First-principles data

We ran DFT (LDA) on In2Si2Te3S3 (Cm) (remark: doubtful: it includes the strain energy of another functional's geometry) and found that its mixing enthalpy with respect to P-31m InSiTe3 and P-31m InSiS3 is 16.58 meV per atom.